Computed values

Compound & Theory & Density of states within about 0.4 eV of the Fermi level [states/eV per atom] \\
\hline
D022 InPd3 & HSE12s & 0.269 \\